vdW-DF-cx predicts that Bi1 Li3 Se4 (I-42m, tetragonal) has a directionally averaged hole effective mass (harmonic mean) of 0.433 mₑ.
DFT (PBEsol) predicts that Na2CO3 (P21/m) has a formation energy per atom of -1.8 eV per atom. When Na2CO3 (C2/m) is measured, the formation enthalpy is -1130.7 kJ/mol (298.15 K).
PET-OMat-S (machine-learned potential) predicts that Co3 Fe1 V2 (C2, monoclinic) (+4.5% biaxial strain in (001), no Poisson relaxation) has a strain energy of 62.51 meV/atom and an average of the two in-plane principal stresses (tension taken as positive) of 18.34 GPa.
DFT (PBEsol) gives Ag2 Pt1 Sc1 (P4/mmm, tetragonal) a mean atomic volume of 17 Å3/atom.
hybrid DFT (HSE06) gives Mo1 O3 (Cmcm, orthorhombic) (uniaxially strained by -1% along [010]) a calculated bandgap energy of 1.1 eV. As measured, unstrained Mo1 O3 (Pnma) has an optical gap of 3.05 eV (approximate).
DFT (r2SCAN) predicts that Ba2 In4 Ir1 Pt1 (Amm2, orthorhombic) (remark: doubtful) has a mean density of states in a window of roughly ±0.2 eV centred on EF of 0.391 states/eV per atom.
DFT (PBEsol) gives Cu3 O6 Sc1 (Cmmm, orthorhombic) (uniaxially strained by -0.5% along [010]) a calculated bandgap energy of 0.0 eV.
DFT (LDA) gives Co1 H6 Rb1 Zn1 (P312, trigonal) (remark: without LO-TO splitting) a highest Γ-point phonon frequency of 1956 cm-1.